Calculated properties

At the hybrid DFT (HSE06) level, Cu$_3$In$_2$Ga$_3$P$_2$S$_6$ (P-4m2) shows a computed band gap of 1.5 eV.